Computed values

Compound  Symmetry  Case  Method  Remark  Result
MgNiPI  Pmm2  -  LDA  doubtful: it includes the strain energy of another functional's geometry  formation energy -0.32 eV per atom
BaTa2S6  No. 12  +2% biaxial strain in the (100) plane, other dimensions held  PET-OMat-S (machine-learned potential)  -  energy relative to the unstrained cell 6.347 meV/atom; mean in-plane stress, positive in tension 1.758 GPa
BaSeP2O8  No. 12  -3% biaxial strain in the (001) plane  MACE-MPA-0 (machine-learned potential)  -  volume 14.0 Å³ per atom
Pt7Ni  Fm-3m  spins ferromagnetic  PBEsol  -  net magnetic moment 0.23 μB per atom